1. Ru(0001), with a full layer of H in fcc hollows, Si atom (bonded to 3 H, and to 3 Ru of the surface) of intact adsorbed SiH2, coverage 0.99 per nm²: RPBE ΔSCF on r²SCAN+rVV10 geometries (remark: its lab check passed, but had no case like this; a bond of the surface opens) Si 2p3/2 binding energy (referenced to the Fermi level, calibrated to one measured line) 99.62 eV